Calculated properties

compound & space group & case & method & remark & result \\
\hline
platinum dialuminide & Fm-3m & one S atom captured by the Pt monovacancy, S next to 8 Al & r2SCAN & rough, from a coarse k-mesh & relaxation volume ΔV_rel 3.6 Å³ \\
pristine Ru(0001) & - & band of the C-H stretch of CH3 bonded to N (the 5th highest in wavenumber of 7 such; 2 modes per cell) at the reacting site after the step Ta(NMe2)5 → Ta(NMe2)4* + NMe2*, 1.0 nm² cell & PBEsol & such values missed their lab check in r2SCAN+rVV10; another conformer than in r2SCAN+rVV10; the product may have lower forms & harmonic band position averaged over modes with intensities as weights 2796 cm-1 \\
amorphous SiO2 terminated by -OSi(CH₃)₃ at 2.1 nm⁻² and -OH at 2.1 nm⁻² & - & etch step (*O)3Si(OH) + HF(g) + HF(g) → (*O)3SiF + HF(g) + H2O(g) (HF replacing OH, with a second HF as the proton's relay), at the Si that starts bonded to O at 1.60, O at 1.61, O at 1.62 and O at 1.65 Å, whose 1.62 Å bond breaks, 1.45 nm² cell & HSE06-D3(BJ)//r2SCAN+rVV10 & one patch of a glass that a learned potential made; one site of one small amorphous model & calculated pre-reaction bandgap of the thin slab with surface states 6.50 eV; E_HOMO (slab, before reaction, vs. vacuum) -7.68 eV; slab LUMO energy vs. vacuum before the reaction step -1.18 eV; calculated band gap E_g of the thin slab after reaction (surface states included, any gas-phase product removed) 6.44 eV; slab HOMO energy vs. vacuum after reaction, with any gas-phase product removed -7.52 eV; slab LUMO energy vs. vacuum after reaction, with any gas-phase product removed -1.08 eV \\
Pca21-phase Hf0.5Zr0.5O2 doped with 6.25% Gd and 3.12% Ti (cation-site basis) and containing 1.56% compensating O vacancies (O-site basis) & - & stress-free, one quasi-random Zr15Hf14Gd2TiO63 cell & HSE06 & not checked against measurements; 4f levels left out & calculated band gap (counting any defect levels) 4.48 eV \\
gaseous H2SO4 & - & name: sulfuric acid & G0W0@ωB97X-D3(BJ)//ωB97X-D3(BJ) & not checked against measurements & negative of the energy of occupied level 9 relative to vacuum, counted from the highest, degenerate levels grouped 21.1 eV; negative of the energy of occupied level 10 relative to vacuum, counted from the highest, degenerate levels grouped 23.0 eV; negative of the energy of occupied level 11 relative to vacuum, counted from the highest, degenerate levels grouped 32.5 eV; negative of the energy of occupied level 12 relative to vacuum, counted from the highest, degenerate levels grouped 33.2 eV; negative of the energy of occupied level 13 relative to vacuum, counted from the highest, degenerate levels grouped 34.0 eV; negative of the energy of occupied level 14 relative to vacuum, counted from the highest, degenerate levels grouped 37.0 eV \\
Br adsorbed on clean Rh(100), coverage 7.0 nm⁻² & - & removal of one surface atom as RhBr3(g), 1.15 nm² cell & RPBE//r2SCAN+rVV10 & not checked against measurements; an upper bound; its electronic state is in doubt; r2SCAN+rVV10's magnetism here may be an artefact & energy of removal at the most favourable site found, using surface ligands where any are needed 3.78 eV \\
a-In–Ga–Zn–O with cation ratio In:Ga:Zn = 5:1:6 & - & O atom (bonded to 1 In and 3 Zn at 1.93 to 2.16 Å) (the lower in coupling of 2 such), defect-free, quenched sample 6 & r2SCAN with semicore states & such values missed their lab check; a learned potential made the glass & ¹⁷O quadrupole coupling constant (C_Q) 1.63 MHz \\
interstitial hydrogen in amorphous indium gallium magnesium oxide (In:Ga:Mg = 1:1:1) & - & 154-atom sample no. 1 & HISS & a learned potential made the glass; not checked against measurements; corrected for the glass's own relaxation & level depth E_C − ε(+1/-1) with each charge at its own most stable site (charge -1 limited to the hydride form) -0.43 eV; energy of the conduction band minimum relative to the (+1/-1) transition level, between each charge state's most favourable site 0.10 eV \\
reaction Ir(C2H4)2(Cp)* → Ir(C2H4)2* + (Cp)* on Ir(211) precovered with 5.5 H per nm² & - & 1.82 nm² cell & rev-vdW-DF2 & this method missed its lab check on clean surfaces' barriers; the barrier may be far too high, as the path may not begin at the reactant's lowest pose & E_a,app (from the gas-phase reactant) -1.77 eV \\
amorphous Ga-Zn oxide (Ga:Zn = 2:1) & - & Ga atom (bonded to 4 O; 2.95 Å from the defect) at an O vacancy holding two H (charge +2; as one H on metal and a hydroxyl; the missing O was bonded to 2 Ga and 1 Zn; nearest metals Zn at 1.7 Å, Ga at 1.8 Å, Ga at 3.1 Å, Ga at 3.3 Å and Ga at 3.3 Å) & LAK on r2SCAN geometries & such values missed their lab check; a learned potential made the glass; includes a lasting rearrangement of the glass & ⁷¹Ga C_Q -18.4 MHz \\
rearranged form of fluorinated wurtzite ZnO(10-10), with F & - & recoil ejection of O from the surface, kick 25° from the outward normal at a random open azimuth to the O atom, which has 3 O-Zn bonds to the surface and lies 1.73 Å below the highest atom, 1.34 nm² cell at 0 K, one trajectory after a recoil of 7.681 eV & r2SCAN molecular dynamics & - & maximum restoring force on the O atom 4.75 eV/Å; upward shift of the oxygen atom where the force is largest 1.13 Å; polar ejection angle θ as the O clears the surface 53 degrees; E_kin,∥(O) on clearing the surface 0.46 eV; slab KE as O clears the surface 0.37 eV; max. displacement in the slab as the O gets clear 0.40 Å \\
otherwise clean Ge(001)-2×1 & - & reaction AsH2* → AsH* + H* (decomposition of an adsorbed fragment; the group's H moves to a surface Ge atom that is bonded to its site, and its As atom bonds to a surface Ge atom that is bonded to its site) at neighbouring atoms of two dimers in one row (Ge-AsH2 and Ge-H), 2.56 nm² cell & r2SCAN+rVV10 & - & change in activation barrier due to zero-point energy -0.06 eV; zero-point vibrational energy (ZPVE) correction to the reaction energy 0.00 eV \\